First-principles data

Q: What does MACE-MPA-0 (machine-learned potential) give for a neutral Mo vacancy in WTiMo2Se8 [Imm2] (24-atom cell, from the pure elements) (remark: doubtful: it includes the strain energy of another functional's geometry)?
A: The E<sub>f</sub> is 3.95 eV.

Q: What does HSE06 give for neutral v<sub>Ga</sub> in cubic GaPtV<sub>6</sub> [Pm-3, no. 200] (32-atom cell, from the pure elements) (remark: doubtful: it includes the strain energy of another functional's geometry)?
A: The E<sub>f</sub> is 4.51 eV.

Q: What does N12 give for a neutral In interstitial in Y3PdIn5 [P31m] (27-atom cell, from the pure elements) (remark: doubtful: it includes the strain energy of another functional's geometry)?
A: The E<sub>f</sub> is 1.93 eV.

Q: What does PET-OMat-S+D3(BJ) (machine-learned potential) give for a neutral Ge vacancy (site 1 of 2) in Ge [P42/mnm] (48-atom cell, from the pure elements)?
A: The E<sub>f</sub> is 2.58 eV.

Q: What does PBEsol give for neutral V<sub>In</sub> (site 4 of 4) in monoclinic Al<sub>2</sub>GaIn<sub>4</sub>N<sub>7</sub> [Cm, no. 8] (28-atom cell, from the pure elements)?
A: The E<sub>f</sub> is 6.15 eV.

Task: estimate the HSE06 result for a neutral Po vacancy in Rb5AuO2Po [P4/mmm] (36-atom cell, from the pure elements) (remark: doubtful: it includes the strain energy of another functional's geometry).
Answer: E<sub>f</sub> 3.69 eV

Q: What does MACE-MPA-0 (machine-learned potential) give for neutral V<sub>N</sub> in NbO-type MoN (24-atom cell, Mo-rich)?
A: The E<sub>f</sub> is 0.22 eV.

Task: estimate the PET-OMat-S (machine-learned potential) result for neutral interstitial helium in In6GaAlN8 [P3m1] (32-atom cell, from the pure elements).
Answer: E<sub>f</sub> 1.03 eV

Q: What does BEEF-vdW give for neutral V<sub>B</sub> in tetragonal B<sub>2</sub>Ir<sub>5</sub>Mg<sub>2</sub>Zn [P4/mbm, no. 127] (40-atom cell, from the pure elements) (remark: doubtful: it includes the strain energy of another functional's geometry)?
A: The E<sub>f</sub> is 1.93 eV.

Q: What does r2SCAN give for neutral V<sub>Mo</sub> in hexagonal Mo<sub>2</sub>N<sub>3</sub>Zr [P6<sub>3</sub>/mcm, no. 193] (36-atom cell, from the pure elements)?
A: The E<sub>f</sub> is 0.82 eV.

Q: What does PBEsol give for neutral V<sub>Te</sub> (site 2 of 4) in a sheet of ReTe<sub>2</sub> (36-atom cell, Te-rich)?
A: The E<sub>f</sub> is 3.07 eV.

Task: estimate the MACE-MPA-0 (machine-learned potential) result for neutral V<sub>N</sub> in tetragonal Hf<sub>4</sub>N<sub>4</sub>Zr [I4/m, no. 87] (36-atom cell, from the pure elements).
Answer: E<sub>f</sub> 3.68 eV

Q: What does PBEsol give for neutral V<sub>Zr</sub> (site 3 of 3) in monoclinic N<sub>6</sub>TiZr<sub>5</sub> [C2/m, no. 12] (36-atom cell, from the pure elements) (remark: doubtful)?
A: The E<sub>f</sub> is 3.45 eV.

Q: What does LAK give for neutral V<sub>Y</sub> in cubic In<sub>3</sub>N<sub>4</sub>Y [Pm-3m, no. 221] (32-atom cell, from the pure elements) (remark: doubtful: it includes the strain energy of another functional's geometry)?
A: The E<sub>f</sub> is 9.70 eV.

Q: What does HSE06 give for neutral V<sub>Sc</sub> (next to 1 P and 4 S) in monoclinic P<sub>3</sub>S<sub>4</sub>Sc<sub>8</sub> [C2/m, no. 12] (30-atom cell, from the pure elements) (remark: doubtful: it includes the strain energy of another functional's geometry)?
A: The E<sub>f</sub> is 1.86 eV.

Q: What does r2SCAN give for a neutral Al interstitial in Al2SnWO8 [Cm] (36-atom cell, from the pure elements) (remark: doubtful: it includes the strain energy of another functional's geometry)?
A: The E<sub>f</sub> is -3.25 eV.

Task: estimate the AM05 result for neutral V<sub>Mg</sub> (site 2 of 2) in monoclinic Cd<sub>2</sub>MgS<sub>3</sub> [Cm, no. 8] (36-atom cell, from the pure elements) (remark: doubtful: it includes the strain energy of another functional's geometry).
Answer: E<sub>f</sub> 5.76 eV

Q: What does PBEsol give for a neutral H interstitial in Sr2Mg5Si3 [P4mm] (30-atom cell, from the pure elements)?
A: The E<sub>f</sub> is -0.32 eV.

Q: What does PET-OMAD-S (machine-learned potential) give for neutral V<sub>Mg</sub> (next to 12 Mg) in hexagonal GaMg<sub>14</sub>Zn [P-6m2, no. 187] (48-atom cell, from the pure elements)?
A: The E<sub>f</sub> is 0.75 eV.

Task: estimate the r2SCAN result for neutral V<sub>Pd</sub> (site 2 of 5) in tetragonal Au<sub>3</sub>MnPd<sub>12</sub> [P4/mmm, no. 123] (32-atom cell, from the pure elements).
Answer: E<sub>f</sub> 1.02 eV

Task: estimate the rVV10 result for neutral Cu<sub>i</sub> in orthorhombic BaH<sub>4</sub>O<sub>4</sub>P<sub>2</sub> [Ccce, no. 68] (44-atom cell, from the pure elements).
Answer: E<sub>f</sub> 3.54 eV

Q: What does HSE06 give for neutral V<sub>Ba</sub> in tetragonal AuBaGeZn<sub>2</sub> [I4mm, no. 107] (25-atom cell, from the pure elements) (remark: doubtful: it includes the strain energy of another functional's geometry)?
A: The E<sub>f</sub> is 3.24 eV.

Q: What does r2SCAN+D3(BJ) give for neutral V<sub>N</sub> (site 1 of 3) in monoclinic In<sub>4</sub>N<sub>3</sub>P [Pm, no. 6] (32-atom cell, from the pure elements)?
A: The E<sub>f</sub> is 1.25 eV.

Task: estimate the r2SCAN+rVV10 result for neutral v<sub>Ti</sub> (site 2 of 2) in orthorhombic N<sub>4</sub>Ti<sub>2</sub>VZr [F222, no. 22] (32-atom cell, from the pure elements).
Answer: E<sub>f</sub> 3.03 eV

Task: estimate the HSE06 result for neutral Cd<sub>Mg</sub> in monoclinic CdMgO<sub>3</sub>Zn [C2/m, no. 12] (36-atom cell, from the pure elements).
Answer: E<sub>f</sub> 3.45 eV

Task: estimate the r2SCAN+rVV10 result for neutral V<sub>Sc</sub> in orthorhombic MnRh<sub>6</sub>Sc [Pmmm, no. 47] (32-atom cell, from the pure elements) (remark: doubtful: it includes the strain energy of another functional's geometry).
Answer: E<sub>f</sub> 4.92 eV

Q: What does HSE06 give for neutral Al<sub>Ga</sub> (site 2 of 4) in triclinic Al<sub>2</sub>As<sub>5</sub>Ga<sub>4</sub>Sb [P1, no. 1] (24-atom cell, from the pure elements) (remark: doubtful: it includes the strain energy of another functional's geometry)?
A: The E<sub>f</sub> is -0.34 eV.

Q: What does PBEsol give for neutral V<sub>Sn</sub> in a sheet of NbS<sub>6</sub>Sn<sub>2</sub> (36-atom cell, from the pure elements)?
A: The E<sub>f</sub> is 3.78 eV.

Task: estimate the PBEsol result for a neutral K vacancy (6-fold site) in K3CrH6 [Fm-3m] (40-atom cell, from the pure elements).
Answer: E<sub>f</sub> 2.15 eV

Q: What does PET-OMat-S (machine-learned potential) give for neutral V<sub>Y</sub> (next to 2 P, 1 S and 3 Se) in rhombohedral P<sub>3</sub>SSe<sub>4</sub>Y<sub>8</sub> [R-3m, no. 166] (32-atom cell, from the pure elements)?
A: The E<sub>f</sub> is 2.22 eV.

Q: What does r2SCAN give for neutral V<sub>Ga</sub> (site 4 of 6) in triclinic Al<sub>2</sub>As<sub>5</sub>Ga<sub>6</sub>N<sub>3</sub> [P1, no. 1] (32-atom cell, from the pure elements) (remark: doubtful)?
A: The E<sub>f</sub> is 2.06 eV.

Task: estimate the HSE06 result for neutral Zr<sub>i</sub> in orthorhombic HfOZr<sub>2</sub> [Pnna, no. 52] (32-atom cell, from the pure elements) (remark: doubtful: it includes the strain energy of another functional's geometry).
Answer: E<sub>f</sub> 4.59 eV